First-principles data

| Compound | Space group | experiment | Functional | Formation energy from the elements [eV per atom] |
|---|---|---|---|---|
| orthorhombic Sn₄Se₃S | Pmn2₁ | - | r2SCAN+rVV10 | -0.4 |
| BaAl4O7 | Pnma | - | r2SCAN meta-GGA | -3.3 |
| NaCl-type ThC | - | formation enthalpy -29.6 kcal/mol (single crystal, 298 K) | r2SCAN meta-GGA | -0.4 |
| Magnéli phase V₆O₁₁ | - | formation enthalpy -4096.8 kJ/mol, or -2.4977 eV/atom (298 K) | r2SCAN meta-GGA | -2.7 |
| orthorhombic MgCu₂SiSe₄ | Pmn2₁ | - | r2SCANh | -0.7 |
| ErMn2Si2 | I4/mmm | - | r2SCAN meta-GGA | -0.6 |
| Li2ZnSiSe4 | I-42m | - | r2SCAN+rVV10 | -0.9 |
| orthorhombic In₃Sc₇ | Cmmm | - | r2SCAN meta-GGA | -0.4 |